DFT results

SrAg₂Ge₂(103) surface in I4/mmm; r2SCAN; workfunction 3.78 eV
Ta₅Mn₄Ru(110) surface in P4/mmm, no spin; r2SCAN; workfunction 4.73 eV
W₂C(112̄1) surface in P3̄1m; r2SCAN; workfunction 4.72 eV [measured: W2C (phase not stated): work function = 4.58 eV (Richardson value, A = 190 A/cm2K2, thermionic emission)]
SrAu3Ga4 in P4/mmm, (112) surface; r2SCAN; workfunction 4.01 eV
CaAu₂Cd₅(110) surface in Immm; PBEsol; workfunction 3.39 eV
Lu₂MnSn₂(201̄) surface in C2/m; r2SCAN; workfunction 3.46 eV
ScPt₂B(112̄2) surface in P6₂22; r2SCAN; workfunction 4.48 eV
Li₂BaGa₂Ge₂(101̄7) surface in R3̄m; r2SCAN; workfunction 3.68 eV
ScCuSi in Pnma, (112) surface; r2SCAN; workfunction 4.09 eV
Ni₄GeB(001) surface in P2₁/m, no spin; r2SCAN; workfunction 4.61 eV
TbAgGa2 in Pnma, (010) surface; r2SCAN; workfunction 4.12 eV
Fe₄AlGe(112̄0) surface in P3m1; r2SCAN; workfunction 4.64 eV
TiMoB(101) surface in Cmcm; r2SCAN; workfunction 4.50 eV
La₂ZnSb₄(110) surface in P4̄m2; r2SCAN+rVV10; workfunction 4.02 eV
NiAs-type TiAs(101̄1) surface; r2SCAN+rVV10; workfunction 3.23 eV
Ti₁₀OsSb₅(210) surface in I422; r2SCAN; workfunction 4.08 eV
Ta₆AlSb(201) surface in Pm3̄; PBEsol; workfunction 4.28 eV
YNiSn3 in Pbcm, (110) surface, no spin; r2SCAN; workfunction 3.98 eV
MnFeCo₂(331) surface in Fm3̄m; r2SCAN; workfunction 4.32 eV
Ni3Sn4 in C2/m, (001) surface, no spin; PBEsol; workfunction 4.37 eV
Ti6PtIn in Pm-3, (221) surface; r2SCAN; workfunction 3.60 eV
Mn6Fe7 in R-3m, (10-11) surface; r2SCAN; workfunction 4.01 eV
HfZr₄C₄(312̄) surface in C2/m; r2SCAN; workfunction 3.37 eV
PaPd2Sn in Fm-3m, (111) surface; r2SCAN; workfunction 4.42 eV
L10-ordered MnIr(201) surface; r2SCAN; workfunction 4.54 eV
Ta₂Si(103) surface in I4/mcm; r2SCAN; workfunction 4.13 eV
Mg2Rh5GeB2 in P4/mbm, (110) surface; r2SCAN; workfunction 4.54 eV
Ta₂Ni₃Ga(101̄0) surface in P6₃/mmc; r2SCAN; workfunction 4.74 eV
tetragonal Heusler Rh₂MnSb(213) surface; r2SCAN; workfunction 4.21 eV
Zr₃TaSi₂(100) surface in Fmm2; r2SCAN; workfunction 4.30 eV
V7W2Mo2 in C2/m, (11-2) surface; r2SCAN; workfunction 3.87 eV
Ag₃Au₃In(0001) surface in P6₃/m; r2SCAN; workfunction 4.72 eV